Calculations on Ag2PdSe2 (Immm, No. 71) with PET-OMAD-S (machine-learned potential) (remark: without LO-TO splitting) yield a top optical phonon of 208 cm⁻¹.
Calculations on NbPd (P2/m, No. 10) with MACE-MPA-0 (machine-learned potential) (remark: without LO-TO splitting) yield a top optical phonon of 193 cm⁻¹.